Relaxed structures from a DFT study of the reaction SiH3N(CH3)2* → N(CH3)2* + SiH3* on Si-terminated CoSi2(111) precovered with 2.7 Me-amd per nm²

They can include metastable forms and reference structures, such as a clean host or a free molecule. Learned potentials proposed many of the starting structures, and made any amorphous part.

A slab (C16Co48H36N8Si96), relaxed in rev-vdW-DF2 with the first 72 atoms held:
204
Lattice="13.1029 0 0 -6.5515 11.3475 0 0 0 27.5" pbc="T T F"
Si 4.368 0 6
Si 10.919 0 6
Si 1.092 1.891 6
Si 7.643 1.891 6
Si -2.184 3.783 6
Si 4.368 3.783 6
Si 1.092 5.674 6
Si 7.643 5.674 6
Si -2.184 7.565 6
Si 4.368 7.565 6
Si -5.46 9.456 6
Si 1.092 9.456 6
Co 2.184 0 6.772
Co 8.735 0 6.772
Co -1.092 1.891 6.772
Co 5.46 1.891 6.772
Co 2.184 3.783 6.772
Co 8.735 3.783 6.772
Co -1.092 5.674 6.772
Co 5.459 5.674 6.772
Co -4.368 7.565 6.772
Co 2.184 7.565 6.772
Co -1.092 9.456 6.772
Co 5.459 9.456 6.772
Si 0 0 7.544
Si 6.551 0 7.544
Si 3.276 1.891 7.544
Si 9.827 1.891 7.544
Si 0 3.783 7.544
Si 6.551 3.783 7.544
Si -3.276 5.674 7.544
Si 3.276 5.674 7.544
Si 0 7.565 7.544
Si 6.551 7.565 7.544
Si -3.276 9.456 7.544
Si 3.276 9.456 7.544
Si 2.184 0 9.088
Si 8.735 0 9.088
Si -1.092 1.891 9.088
Si 5.46 1.891 9.088
Si 2.184 3.783 9.088
Si 8.735 3.783 9.088
Si -1.092 5.674 9.088
Si 5.459 5.674 9.088
Si -4.368 7.565 9.088
Si 2.184 7.565 9.088
Si -1.092 9.456 9.088
Si 5.459 9.456 9.088
Co 0 0 9.861
Co 6.551 0 9.861
Co 3.276 1.891 9.861
Co 9.827 1.891 9.861
Co 0 3.783 9.861
Co 6.551 3.783 9.861
Co -3.276 5.674 9.861
Co 3.276 5.674 9.861
Co 0 7.565 9.861
Co 6.551 7.565 9.861
Co -3.276 9.456 9.861
Co 3.276 9.456 9.861
Si 4.368 0 10.633
Si 10.919 0 10.633
Si 1.092 1.891 10.633
Si 7.643 1.891 10.633
Si -2.184 3.783 10.633
Si 4.368 3.783 10.633
Si 1.092 5.674 10.633
Si 7.643 5.674 10.633
Si -2.184 7.565 10.633
Si 4.368 7.565 10.633
Si -5.46 9.456 10.633
Si 1.092 9.456 10.633
Si 6.547 3.76 12.142
Si 3.311 1.854 12.158
Si 9.806 1.888 12.166
Si 0.013 3.816 12.156
Si -3.217 5.63 12.162
Si 3.267 5.721 12.184
Si 0.061 7.52 12.195
Si 6.522 7.577 12.177
Si 3.27 9.393 12.195
Si -3.285 9.482 12.172
Si -0.033 11.336 12.184
Si 6.562 11.251 12.168
Co 1.111 1.833 12.856
Co 7.615 1.869 12.933
Co 4.391 3.781 12.907
Co 7.665 5.625 12.89
Co -2.135 7.561 12.888
Co 1.093 9.443 12.942
Co 4.335 11.293 12.894
Co -2.127 3.759 13.062
Co 7.653 9.42 13.113
Co -2.201 11.338 13.06
Co 1.111 5.656 13.161
Co 4.37 7.564 13.151
Si 12.047 1.803 13.421
Si 2.219 3.716 13.465
Si -4.317 7.501 13.457
Si 8.728 3.757 13.566
Si 5.493 5.652 13.599
Si -1.084 9.442 13.644
Si 8.704 0.002 13.672
Si 5.436 1.929 13.704
Si 2.162 0.049 13.752
Si -1.123 5.736 13.772
Si 2.154 7.627 13.829
Si 5.43 9.516 13.79
Si 10.756 0.22 15.208
Si 7.461 2.114 15.248
Si 0.941 2.154 15.156
Si 4.224 4.087 15.223
Si 7.491 5.943 15.199
Si -2.304 7.791 15.223
Si 0.932 9.66 15.269
Si 4.176 0.35 15.395
Si -2.381 4.165 15.35
Si -5.632 9.851 15.398
Co 11.774 2.23 15.548
Si 0.834 6.041 15.464
Si 4.197 7.921 15.479
Co 1.947 4.143 15.605
Co -4.523 7.875 15.613
Co 8.555 4.018 15.771
Co 5.329 6.03 15.862
Co -1.317 9.749 15.919
Co 8.558 0.228 15.982
Co 5.301 2.249 16.003
Co 2.018 0.394 16.066
Co -1.334 5.976 16.125
Co 5.328 9.825 16.106
Co 2.017 7.84 16.165
Si 9.666 2.144 16.475
Si 6.389 0.269 16.634
Si -0.18 3.921 16.568
Si -0.24 0.563 16.694
Si 3.048 2.454 16.689
Si 6.473 4.188 16.69
Si 3.127 5.815 16.681
Si 9.468 5.957 16.668
Si 6.574 7.928 16.688
Si -3.534 9.659 16.666
Si -0.223 7.899 16.774
Si 3.12 9.769 16.763
N -0.181 3.454 18.386
N -0.577 1.107 18.485
N 3.054 2.961 18.528
N 7.078 4.21 18.5
N 3.157 5.355 18.521
N 8.961 5.706 18.496
N 7.066 8.22 18.508
N -3.942 9.426 18.489
H 5.77 2.586 18.573
H 0.64 5.356 18.601
H 2.695 0.926 18.678
H -2.475 6.947 18.726
H 3.089 7.436 18.735
H -2.056 10.301 18.718
H 5.535 6.848 18.751
H 5.707 10.412 18.774
C -0.598 2.339 19.02
C 3.15 4.155 19.142
C 8.081 4.88 19.104
C -5.041 8.915 19.102
C 0.061 4.648 19.205
C 12.024 -0.001 19.305
C 6.442 3.121 19.263
H 10.924 0.032 19.41
C 2.945 1.758 19.358
C -3.182 6.397 19.364
C 3.013 6.545 19.374
C 6.068 7.582 19.373
C -2.841 9.874 19.358
H -0.866 5.163 19.487
H 7.183 2.391 19.628
H 5.328 8.301 19.765
H 3.891 1.515 19.871
H 2.017 6.578 19.851
H -2.395 9.024 19.903
H -2.6 5.695 19.98
H -3.681 7.107 20.039
H 2.13 1.836 20.099
H 5.846 3.494 20.111
H 0.627 4.399 20.115
H -3.148 10.632 20.092
H 3.776 6.602 20.162
H 6.532 7.038 20.213
H 5.936 11.333 20.305
C -1.136 2.475 20.429
H 11.056 1.871 20.539
C 8.266 4.653 20.592
C -5.166 9.221 20.584
H -1.385 3.513 20.667
C 3.294 4.188 20.652
H -5.017 10.3 20.742
H 9.058 3.902 20.764
H 4.182 4.777 20.926
H 6.955 8.963 20.984
H 3.404 3.195 21.09
H 7.355 4.285 21.07
H 2.436 4.683 21.132
H 8.568 5.569 21.11
H -0.416 2.117 21.184
H -4.402 8.708 21.189
